Calculated properties

Calculations on Ag substituting for Ru (Ag(Ru)) in hexagonal Ru2B3 (No. 194) (1 in 16) with GGA-PBEsol yield a density of states N(E) averaged over approximately EF ± 0.4 eV of 0.234 states/eV per atom.